[vdW-DF-cx] rhombohedral Ca₃Bi₂Te₆ [R3̄m]: volume per atom = 32.7 A^3/atom
[band alignment in G0W0 (on r²SCAN's bands)] cubic Mg₂Ge (111): G0W0 ionization potential = 3.80 eV
[r²SCAN+rVV10] orthorhombic KNaSiF₆ [Pnma]: formation energy per atom = -3.41 eV per atom
[r²SCAN+rVV10] orthorhombic RbPbBr₃ (130) [Cmcm]: γ_surf = 0.22 J/m^2